Task: estimate the DFT (r2SCAN) result for a neutral N vacancy in ThNb2N4 in Cmcm.
Answer: ΔM$_{tot}$ per vacancy 0.00 Bohr magnetons

Q: What does r2SCAN+rVV10 give for a neutral Al vacancy in Al4B6O15 in R3?
A: The ΔM$_{tot}$ per vacancy is 1 Bohr magnetons.

Q: What does r2SCAN+rVV10 give for a neutral Te vacancy in CsPr2Ag3Te5 in Cmcm (remark: 4f moments left out)?
A: The ΔM$_{tot}$ per vacancy is 0.00 Bohr magnetons.

Q: What does DFT (r2SCAN) give for a neutral selenium vacancy defect in Tm$_{4}$SnSe$_{3}$ in I4/mmm, tetragonal (remark: 4f moments left out)?
A: The ΔM$_{tot}$ per vacancy is 0.00 Bohr magnetons.

Q: What does r2SCAN+rVV10 give for a neutral selenium vacancy defect in CsBiMgSe$_{3}$ in Cmcm, orthorhombic?
A: The ΔM$_{tot}$ per vacancy is 0.00 Bohr magnetons.

Task: estimate the DFT (r2SCAN) result for a neutral silicon vacancy defect in NbSiO$_{4}$ in I4$_{1}$/amd, tetragonal.
Answer: ΔM$_{tot}$ per vacancy 4 Bohr magnetons

Task: estimate the r2SCAN+rVV10 result for a neutral S vacancy in Cu2HgSnTe3S in Cm.
Answer: ΔM$_{tot}$ per vacancy 0.00 Bohr magnetons

Task: estimate the r2SCAN+rVV10 result for a neutral indium vacancy defect in In$_{2}$SnTe in R3m, rhombohedral.
Answer: ΔM$_{tot}$ per vacancy 0.00 Bohr magnetons

Task: estimate the DFT (r2SCAN) result for a neutral gallium vacancy defect in AuZnGa in F$\bar{4}$3m, cubic.
Answer: ΔM$_{tot}$ per vacancy 0.00 Bohr magnetons

Task: estimate the hybrid DFT (HSE06) result for a neutral oxygen vacancy defect in delafossite copper gallium oxide in R$\bar{3}$m, rhombohedral.
Answer: ΔM$_{tot}$ per vacancy 0.00 Bohr magnetons

Task: estimate the DFT (r2SCAN) result for a neutral nitrogen vacancy defect in LiHf$_{2}$N$_{3}$ in Cmcm, orthorhombic.
Answer: ΔM$_{tot}$ per vacancy 0.00 Bohr magnetons

Task: estimate the r2SCAN+rVV10 result for a neutral zinc vacancy defect in HgZnTe$_{2}$ in P$\bar{4}$m2, tetragonal.
Answer: ΔM$_{tot}$ per vacancy 0.00 Bohr magnetons